Simulation summary

3R-Lu₂CCl₂, uniaxially strained by -1% along [11̄00] by rev-vdW-DF2 -> cell volume per atom 20.0 Å^3/atom